Simulation summary

[r2SCAN meta-GGA] Cu3Au4 in C2/m: interband imaginary permittivity ε″ at 3 eV = 7.3, interband imaginary permittivity ε″ at 5 eV = 4.8
[r²SCAN+U] K5Ti3F14 in P4/mnc: density-of-states mass of conduction electrons = 21 m0, CB effective density of states at room temperature = 2.5e+21 cm⁻³, splitting between the lowest CB and the next like-spin CB = 0.00 eV, separation between Ec↑ and Ec↓ = 0.69 eV, density-of-states mass md* for holes = 15 m0, effective density of states in the valence band at room temperature = 1.5e+21 cm⁻³
[r²SCAN + SOC] C12H18O7 in P-1: VB spin splitting = 0.00 meV, spin-splitting coefficient αVB = 0.00 eV Å, spin-splitting energy ΔE (CB) = 0.00 meV, spin-splitting coefficient α for conduction electrons = 0.00 eV Å
[r2SCAN meta-GGA] La2Au5Al8Si2 in Cmmm: absorption cross section per unit volume of a small sphere in water from 400 to 700 nm = 19 μm²/μm³, absorption cross section per unit volume of a small sphere in water from 700 to 1350 nm = 6.1 μm²/μm³
[r2SCAN meta-GGA] HfTaNb3 in Cmcm: absorption cross section per unit volume of a small sphere in water from 400 to 700 nm = 17 μm²/μm³, absorption cross section per unit volume of a small sphere in water from 700 to 1350 nm = 3.2 μm²/μm³
[r²SCAN+rVV10] Tl3SbBr6 in P21/c: mean atomic volume = 34.2 A^3/atom
[r2SCAN meta-GGA] Na2Cl3F6 in C2/c: magnetic polarization J = 0.060 T
[r²SCAN+rVV10] Rb2SrHgCl6 in P21/c: mean Bader charge on rubidium atoms = 0.87 e, mean Bader charge on strontium atoms = 1.61 e, mean Bader charge on mercury atoms = 0.99 e, mean Bader charge on chlorine atoms = -0.72 e